Simulation summary

Q: What does r2SCAN+D4+SOC give for MgSb₂F₈ (C2/m)?
A: The computed band-gap energy is 5.34 eV.

Q: What does HSE06 give for Cd₂YSi₂ (I4/mmm)?
A: The computed band-gap energy is 0.00 eV.

Q: What does PBEsol give for Ga₃AlAs₂Bi₂ (Cmm2)?
A: The computed band-gap energy is 0.00 eV.

Task: estimate the r2SCAN result for SnSi₄O₉ (C2).
Answer: volumetric mass density 3.988 g/cm3, avg. NN distance rNN 1.675 Å, cell length a 7.079 Å, lattice parameter b 11.11 Å, unit-cell parameter c 4.349 Å and ∠(a, c) of the conventional cell 114.1 deg

Q: What does r2SCAN give for Nb₂MoRu (Fm3̄m)?
A: The formation energy from the elements is -0.29 eV atom⁻¹.

Task: estimate the BEEF-vdW result for VNb₂C₂ (R3̄m).
Answer: formation energy from the elements -0.51 eV atom⁻¹

Task: estimate the PBEsol result for SrCuP (P6₃/mmc).
Answer: mean atomic volume 20.1 A^3/atom

Q: What does rev-vdW-DF2 give for ordered In₀.₅Ga₀.₅S (R3m) (-2% biaxial strain in the (0001) plane)?
A: The energy difference ΔE with respect to the unstrained lattice is 6.641 meV atom⁻¹ and the half-trace of the in-plane stress tensor (compression negative) is -2.276 GPa.

Task: estimate the r2SCAN result for Co₂SbAsS₂ (P2₁).
Answer: formation energy from the elements -0.41 eV atom⁻¹

Task: estimate the WC result for L21 TaNi₂Al.
Answer: electronic density of states near the Fermi level (within about 0.2 eV) 0.583 states/eV per atom and mean Fermi speed 3.646 10⁵ m/s

Q: What does HSE06 give for Pb₅SnS₆ (P3̄m1) (on the lattice of Pb5SnSe6)?
A: The computed minimum direct energy gap is 1.013 eV.

Q: What does r2SCAN give for Hf₂TaW₂N₅ (P3m1) (on the lattice of Ti2TaW2N5)?
A: The room-temperature resistivity is 33.8 uOhm cm.

Q: What does MACE-MPA-0 (machine-learned potential) give for Ta₃Ni (Pm3̄n)?
A: The speed of sound (longitudinal, polycrystalline) is 4.296 km s⁻¹, the shear sound speed (polycrystalline) is 2.340 km s⁻¹ and the θD^el is 307.5 K.

Task: estimate the r2SCAN result for VGe₂ (P6₂22).
Answer: cell length a 4.778 Å, unit-cell parameter c 6.563 Å, volumetric mass density 7.534 g/cm3, avg. NN distance rNN 2.584 Å and average bond length from Ge to its 10 closest atoms 2.689 Å
In experiments on it, a = 4.806, c = 6.634 Å (C40 (CrSi2 type), metastable, synthesized at high pressure, X-ray powder diffraction).

Q: What does r2SCAN give for AuIn₂ (Fm3̄m) (+0.75% uniaxial strain along [110]) (remark: without LO-TO splitting)?
A: The maximum zone-center phonon frequency (no LO-TO splitting) is 119 cm-1.

Task: estimate the PBEsol result for 15R-SiC (R3m) (+1.6% uniaxial strain along [11-20]) (remark: without LO-TO splitting).
Answer: maximum zone-center phonon frequency (no LO-TO splitting) 917 cm-1
When unstrained SiC (15R, R3m) is measured, the highest zone-centre phonon is 965 cm⁻¹ (Raman).